With GGA-PBE, we obtain for the (010) surface of FeB-type TiSi (Pnma) (5.4 Å film) a density of states within about 0.2 eV of the Fermi level of 0.581 states/eV per atom.
Calculations on a (0001) film of GaP (about 13 Å thick, with In for the outermost Ga) with r2SCAN meta-GGA yield a computed band gap of 0.00 eV.
Measurements on ZrO2 (phase not stated) find an electron affinity of 2.5 eV. Calculations on m-ZrO2(010) (7.8 Å thick) with HSE06@PBE yield an electron affinity of 1.33 eV.
With revPBE, we obtain for the (001) surface of rock-salt GeC (Fm-3m) (8.7 Å film) (remark: doubtful) a density of states within about 0.2 eV of the Fermi level of 0.422 states/eV per atom.
With GGA-PBE, we obtain for a substitutional tungsten impurity at the iodine site (WI) in AgIO3 (P63, No. 173) (16.7% W doping) a net spin moment of the cell of 0.971 μB and a largest spin moment on one atom of 0.054 μB.
With r2SCAN+D3(BJ), we obtain for La4N2S3 (Pnnm, No. 58) a volume of 23.3 Å³ per atom.
Calculations on a sheet of InSe (R3m) (1 layer) with PBE+D3(BJ) yield a cleavage energy of 0.31 J/m².
With EAM (force field), we obtain for NiAl3(010) (C2/m, No. 12) (8.3 Å thick) a surface energy of 1.24 J/m².
With GGA-PBE, we obtain for ordered PdTe0.75Se0.25S (P1, No. 1) (remark: doubtful: it includes the strain energy of another functional's geometry) an energy of mixing from PdSeS and PdTeS in the Pca21 structure of 7.618 meV/atom.
Calculations on ordered Ba0.5Ca0.5HfO3 (I-42m, No. 121) with GGA-PBE yield a volume of 14.0 Å³ per atom.
With GGA-PBEsol, we obtain for a neutral Ge vacancy in GeS (R3m) (32-atom cell) a mean outward shift of the defect site's first shell of neighbours of 0.029 Å and a largest shift of a host atom of 0.106 Å.
With GGA-PBE, we obtain for Hf2Ta3C5 (I4/mmm, No. 139) a density of states within about 0.2 eV of the Fermi level of 0.285 states/eV per atom.